Computed values

InGaP2 in P3m1, #156 by PET-OMat-S (machine-learned potential) -> wavenumber of the lowest-lying optical phonon at the Brillouin zone centre (negative if imaginary) 59.94 cm-1
Lu2Sn2O7 in Fd-3m by PBEsol -> E_form -2.7 eV per atom